DFT results

1. Co (cobalt) (Fm-3m), Ti-Ti pair (Ti on Co's site), supercell of 108 sites, pair 4.29 Å apart on sites 4.30 Å apart with 2 host neighbours in common, moments aligned parallel: PBEsol on rescaled r2SCAN geometries (remark: the same calculation in r2SCAN missed its lab check on indium's pairs in Cu and Ag) E_bind (> 0 attractive, < 0 repulsive) -0.030 eV
2. Pd(111) with a terrace Cl coverage of 1.0 nm⁻², etch step *PdCl + *Cl → PdCl2(g) (the Pd is an adatom, and takes Cl from the terrace), A = 1.05 nm² per surface cell: r2SCAN+rVV10 (remark: r2SCAN+rVV10's magnetism here may be an artefact) ΔE_ZPE for the activation barrier -0.01 eV
3. reaction Cu(CF2C(O)CHC(CF3)O)(cod)* → Cu(cod)* + CF2C(O)CHC(CF3)O* on Al/Cu-terminated η2-CuAl(001) (axes b < c < a), cod: 1,5-cyclooctadiene: optB88-vdW//rev-vdW-DF2 (remark: this method puts whole depositions too far uphill) ΔE_rxn (species adsorbed separately) -0.56 eV
4. aqueous-phase rupture of the Si-H bond of the Si model Si(SiH3)F2-H by F⁻ accompanied by NH4⁺, associative reaction path, 1 M etchant as a preformed complex, 3 added explicit waters: ωB97M-V/SMD//B3LYP-D4 (remark: this method missed its lab check) ΔG of the reactant complex vs. separated reactants (25 °C) 24.5 kJ mol⁻¹, Gibbs energy of the first transition state relative to the separated reactants (Si-F forms and Si-O forms, 25 °C) 50.0 kJ/mol, G_rel of the intermediate (adduct, 25 °C, separated reactants as reference) 10.2 kJ mol⁻¹, relative Gibbs free energy of transition state 2 at 25 °C (Si–H bond cleavage plus 3 H transfers, separated reactants = 0) 67.9 kJ mol⁻¹, G(product complex) − G(separated reactants) at 25 °C -109.0 kJ mol⁻¹